Computed values

periclase (magnesium monoxide), Ga-Sc pair (Ga_Mg–Sc_Mg), charge -1, spin 1/2, about C2v symmetry, nucleus: O with 5 Mg at 2.03 to 2.13 Å and 1 Sc at 2.20 Å, 2.2 Å from the atom with the most spin, mean of 2 alike | DD-PBE0 on HSE06 geometries | Fermi contact hyperfine coupling a_iso of ¹⁷O -1.77 MHz | axial component of the ¹⁷O hyperfine tensor, (A∥ − A_iso)/2 -4.69 MHz | Voronoi atomic spin population ρ 0.040 electrons